First-principles data

Nb₄W₃, slab cut parallel to the (0001) plane, thickness ≈ 13 Å, indexed as {111} in the underlying cubic cell; vdW-DF-cx (remark: doubtful); mean density of states in a window of roughly ±0.2 eV centred on E_F: 0.794 states/eV per atom